Calculated properties

* monoclinic HfO2 [No. 14], F(i)-Nb(Hf) pair, charge -2, spin 1, about C1 symmetry, nucleus: Hf with 7 O at 2.07 to 2.23 Å, 3.47 Å from the atom with the most spin: PBEsol on HSE06 geometries ∫(ρ↑ − ρ↓) dV over the atom's Voronoi cell 0.011 electrons